hybrid DFT (HSE06) gives a N-on-O substitution (N(O)) in AuO (I4_1/a) (1 out of 16) a substitution energy of 2.45 eV.
PET-OMat-S (machine-learned potential) predicts that an I-on-Te substitution (I(Te)) (3-fold site) in Cd2BaCs2Te4 (P-1) (1 out of 12) has a substitution energy of 0.07 eV.
BEEF-vdW gives a Pt-on-Pd substitution (Pt(Pd)) (site 3 of 3) in Pd3HfTe7Se (P3m1) (1 out of 9) (remark: doubtful: it includes the strain energy of another functional's geometry) a substitution energy of -0.26 eV.
LAK gives Pt substituting for Ag in Ca2AgSi3 (Fmmm) (1 in 4) (remark: doubtful: it includes the strain energy of another functional's geometry) a substitution energy of -2.43 eV.